SCAN+rVV10 predicts that Al3As2Sb in P3m1 has a heat of formation of -0.41 eV/atom.

PET-OMat-S (machine-learned potential) predicts that AlPdAu6 in I4/mmm has an atomic volume of 17.2 A^3/atom.

r²SCAN predicts that PdNi2InSb in P3m1 (at 2.5 GPa) has a lowest zone-center optical phonon frequency (negative if imaginary) of 89.57 cm-1.

LDA predicts that PtPbS in Pca2$_{1}$, orthorhombic has a density of states within about 0.4 eV of the Fermi energy of 0.184 states/eV per atom.

SevenNet-l3i5 (machine-learned potential) predicts that lead diselenide in I4/mcm, tetragonal has a lowest zone-center optical phonon frequency (negative if imaginary) of 30.54 cm-1.

PBE0 gives InGaSbAs in Cc, monoclinic (remark: doubtful: it includes the strain energy of another functional's geometry) an InGaAs$_{2}$–InGaSb$_{2}$ mixing energy (I$\bar{4}$2d endmembers as reference) of 14.86 meV per atom.

r²SCAN gives YCrF$_{6}$ in R$\bar{3}$, rhombohedral ((0001) plane strained biaxially by -1.5%) (remark: without LO-TO splitting) an ω$_{max}$(Γ) of 637 cm-1.

AK13 gives Ca$_{3}$Zn$_{3}$S$_{5}$Se in P3m1, trigonal an average high-frequency dielectric constant of 3.970, a directionally averaged long-wavelength refractive index of 1.992 and a signed birefringence (n$_{ε}$ − n$_{ω}$) of -0.086.

Stillinger-Weber (force field) gives Cd$_{3}$HgZn$_{2}$Te$_{6}$ in P3m1, trigonal a lowest zone-center optical phonon frequency (negative if imaginary) of 21.80 cm-1.

PET-OMat-S (machine-learned potential) gives MgMoRu$_{2}$ in P4/mmm, tetragonal an elastic constant C$_{44}$ of 89.06 GPa, an isotropic Poisson ratio (VRH) of 0.271, a speed of sound (longitudinal, polycrystalline) of 5.673 km s⁻¹, a speed of sound (shear waves, polycrystal) of 3.180 km s⁻¹ and a Debye characteristic temperature from elastic data of 426.8 K.

GGA-PBEsol gives Zr$_{2}$Pt$_{2}$S$_{2}$Te$_{5}$Se in Cm, monoclinic (remark: doubtful: it includes the strain energy of another functional's geometry) a ZrPtSSe$_{3}$–ZrPtSTe$_{3}$ mixing energy (Pm endmembers as reference) of 14.88 meV per atom.

r²SCAN gives K$_{2}$TeCl$_{4}$ in I4/mmm, tetragonal a calculated band gap of 2.27 eV.